Relaxed structures from a DFT study of a neutral P atom on Si's site in clean Si(001)-2×1, with its top layer of Sb

They can include metastable forms and reference structures, such as a clean host or a free molecule. Learned potentials proposed many of the starting structures, and made any amorphous part.

A slab (H32PSb16Si207, net moment 1 μB), relaxed in r2SCAN+rVV10 with the first 64 atoms held:
256
Lattice="15.3748 0 0 0 15.3748 0 0 0 32.5" pbc="T T F"
H 1.133 1.922 6
H 2.711 1.922 6
H 4.977 1.922 6
H 6.554 1.922 6
H 8.82 1.922 6
H 10.398 1.922 6
H 12.664 1.922 6
H 14.242 1.922 6
H 1.133 5.766 6
H 2.711 5.766 6
H 4.977 5.766 6
H 6.554 5.766 6
H 8.82 5.766 6
H 10.398 5.766 6
H 12.664 5.766 6
H 14.242 5.766 6
H 1.133 9.609 6
H 2.711 9.609 6
H 4.977 9.609 6
H 6.554 9.609 6
H 8.82 9.609 6
H 10.398 9.609 6
H 12.664 9.609 6
H 14.242 9.609 6
H 1.133 13.453 6
H 2.711 13.453 6
H 4.977 13.453 6
H 6.554 13.453 6
H 8.82 13.453 6
H 10.398 13.453 6
H 12.664 13.453 6
H 14.242 13.453 6
Si 0 1.922 6.968
Si 3.844 1.922 6.968
Si 7.687 1.922 6.968
Si 11.531 1.922 6.968
Si 0 5.766 6.968
Si 3.844 5.766 6.968
Si 7.687 5.766 6.968
Si 11.531 5.766 6.968
Si 0 9.609 6.968
Si 3.844 9.609 6.968
Si 7.687 9.609 6.968
Si 11.531 9.609 6.968
Si 0 13.453 6.968
Si 3.844 13.453 6.968
Si 7.687 13.453 6.968
Si 11.531 13.453 6.968
Si 0 0 8.327
Si 3.844 0 8.327
Si 7.687 0 8.327
Si 11.531 0 8.327
Si 0 3.844 8.327
Si 3.844 3.844 8.327
Si 7.687 3.844 8.327
Si 11.531 3.844 8.327
Si 0 7.687 8.327
Si 3.844 7.687 8.327
Si 7.687 7.687 8.327
Si 11.531 7.687 8.327
Si 0 11.531 8.327
Si 3.844 11.531 8.327
Si 7.687 11.531 8.327
Si 11.531 11.531 8.327
Si 1.922 0 9.682
Si 5.766 0 9.687
Si 9.61 0 9.682
Si 13.453 0.001 9.686
Si 1.922 3.844 9.682
Si 5.766 3.844 9.687
Si 9.609 3.844 9.682
Si 13.453 3.844 9.687
Si 1.922 7.687 9.682
Si 5.766 7.687 9.687
Si 9.609 7.687 9.682
Si 13.453 7.687 9.687
Si 1.921 11.531 9.682
Si 5.766 11.531 9.687
Si 9.61 11.531 9.682
Si 13.453 11.531 9.687
Si 1.922 1.922 11.038
Si 5.766 1.921 11.048
Si 9.61 1.922 11.037
Si 13.453 1.922 11.047
Si 1.922 5.765 11.038
Si 5.766 5.765 11.048
Si 9.61 5.765 11.038
Si 13.453 5.765 11.048
Si 1.922 9.609 11.038
Si 5.766 9.609 11.048
Si 9.61 9.609 11.038
Si 13.453 9.609 11.048
Si 1.921 13.453 11.039
Si 5.766 13.453 11.048
Si 9.61 13.453 11.038
Si 13.452 13.453 11.045
Si 0.005 1.922 12.401
Si 3.838 1.921 12.401
Si 7.695 1.921 12.401
Si 11.526 1.921 12.401
Si 0.006 5.766 12.402
Si 3.838 5.765 12.402
Si 7.694 5.765 12.402
Si 11.526 5.765 12.402
Si 0.006 9.609 12.401
Si 3.838 9.61 12.401
Si 7.695 9.61 12.401
Si 11.526 9.609 12.401
Si 0.002 13.454 12.4
Si 3.837 13.452 12.401
Si 7.695 13.453 12.401
Si 11.526 13.452 12.401
Si 0.007 0 13.76
Si 3.835 -0.001 13.761
Si 7.699 -0.001 13.76
Si 11.523 0 13.761
Si 0.01 3.843 13.762
Si 3.836 3.843 13.761
Si 7.699 3.843 13.76
Si 11.523 3.843 13.761
Si 0.01 7.688 13.761
Si 3.835 7.688 13.761
Si 7.698 7.688 13.76
Si 11.523 7.687 13.761
Si 0.006 11.532 13.759
Si 3.835 11.531 13.761
Si 7.699 11.531 13.761
Si 11.523 11.531 13.761
Si 5.767 -0.001 15.1
Si 9.612 -0.002 15.139
Si 13.452 0.002 15.104
Si 1.923 3.843 15.139
Si 5.768 3.842 15.099
Si 9.611 3.842 15.14
Si 13.453 3.842 15.103
Si 1.923 7.688 15.139
Si 5.767 7.688 15.099
Si 9.61 7.688 15.139
Si 13.454 7.688 15.102
Si 1.919 11.533 15.135
Si 5.767 11.531 15.1
Si 9.612 11.532 15.14
Si 13.452 11.528 15.104
Si 1.92 15.373 15.137
Si 5.767 1.92 16.449
Si 5.767 5.765 16.447
Si 5.767 9.61 16.449
Si 1.922 1.918 16.502
Si 9.612 1.92 16.507
Si 13.451 1.924 16.459
Si 1.927 5.765 16.505
Si 9.611 5.765 16.505
Si 13.456 5.765 16.453
Si 1.92 9.614 16.501
Si 9.611 9.61 16.506
Si 13.451 9.606 16.459
Si 1.926 13.453 16.504
Si 5.769 13.452 16.451
Si 9.611 13.452 16.508
Si 13.455 13.452 16.452
Si 3.873 1.917 17.831
Si 7.662 1.915 17.835
Si 11.557 1.923 17.849
Si 15.349 1.921 17.84
Si 3.878 5.766 17.837
Si 7.659 5.764 17.834
Si 11.562 5.765 17.839
Si 15.35 5.764 17.837
Si 3.87 9.617 17.828
Si 7.661 9.613 17.835
Si 11.556 9.606 17.848
Si 15.348 9.608 17.84
Si 3.877 13.453 17.836
Si 7.661 13.452 17.838
Si 11.564 13.452 17.838
Si 15.35 13.451 17.835
Si 3.894 -0.001 19.198
Si 3.885 3.839 19.19
Si 7.648 3.838 19.189
Si 15.339 3.844 19.198
Si 11.572 3.852 19.209
Si 3.883 7.695 19.186
Si 7.648 7.689 19.188
Si 11.571 7.677 19.209
Si 15.339 7.684 19.199
Si 3.892 11.533 19.196
Si 7.648 11.531 19.2
Si 11.576 11.532 19.202
Si 15.339 11.531 19.196
Si 7.649 15.372 19.201
Si 11.577 15.371 19.203
Si 15.341 15.372 19.196
Si 1.93 -0.001 20.468
Si 1.929 3.844 20.472
Si 9.598 3.838 20.479
Si 1.93 7.687 20.47
Si 9.598 7.686 20.481
Si 1.929 11.531 20.468
Si 9.611 11.533 20.474
Si 9.613 15.368 20.475
Si 5.772 0 20.645
Si 5.767 3.824 20.619
Si 13.46 3.842 20.641
Si 5.763 7.708 20.614
Si 13.459 7.686 20.642
Si 5.77 11.532 20.643
Si 13.461 11.532 20.639
Si 13.463 15.369 20.639
Si 1.934 1.92 21.794
Si 9.619 1.915 21.8
Si 1.948 5.766 21.797
Si 9.597 5.761 21.814
Si 1.932 9.61 21.793
Si 9.616 9.611 21.8
Si 1.929 13.452 21.795
Si 9.608 13.45 21.81
Si 5.748 5.77 21.944
Si 5.779 1.922 22.036
Si 13.473 1.917 22.031
Si 13.462 5.763 22.034
Si 5.773 9.609 22.032
Si 13.47 9.61 22.032
Si 5.771 13.453 22.04
Si 13.462 13.45 22.038
Si 11.443 1.908 23.249
P 7.78 5.756 23.204
Si 0.128 1.921 23.259
Si 3.744 1.921 23.255
Si 7.815 1.942 23.264
Si 0.13 5.765 23.257
Si 3.765 5.766 23.258
Si 11.422 5.759 23.276
Si 0.127 9.61 23.258
Si 3.74 9.607 23.255
Si 7.807 9.586 23.259
Si 11.437 9.614 23.25
Si 11.428 13.448 23.259
Si 0.122 13.452 23.259
Si 3.736 13.452 23.257
Si 7.8 13.452 23.276
Sb 0.457 -0.001 24.942
Sb 3.405 0.001 24.94
Sb 0.466 3.844 24.941
Sb 3.417 3.843 24.941
Sb 11.137 3.818 24.946
Sb 8.213 3.882 24.947
Sb 8.195 7.635 24.932
Sb 0.462 7.687 24.941
Sb 3.414 7.687 24.942
Sb 11.118 7.7 24.942
Sb 0.458 11.53 24.942
Sb 3.407 11.529 24.94
Sb 11.097 11.526 24.944
Sb 11.104 15.372 24.943
Sb 8.159 0.02 24.961
Sb 8.151 11.506 24.958
